stannite-type SnZnAg₂S₄ was studied in an optimally tuned hybrid (PBE-based), where its tuned share of exact exchange at short range equals 26.7 % and its spread of the Wannier function that it's tuned on equals 2.10 Å². the orthorhombic GaHf₄N₂(023) surface [No. 63] was studied in r2SCAN meta-GGA, where its work function equals 3.55 eV. α-Mo₃Gd₂O₁₂ was studied in r2SCAN+U, with HSE06's ε∞, where its highest vibration at Γ, with the longitudinal shift equals 966 cm⁻¹ and its static birefringence equals 0.569. monoclinic Pb₃B₂O₆ [No. 12] was studied in an independent-particle absorption spectrum (r2SCAN, shifted to HSE06's gap), where its theoretical height of the onset of absorption above the band gap equals 0.15 eV, its birefringence at 589 nm equals 0.137 and its refractive index at 589 nm equals 2.07.